First-principles data

compound, space group, method, B_0 [GPa]
erbium orthotantalate (ErTaO4), P2/c, r²SCAN, 163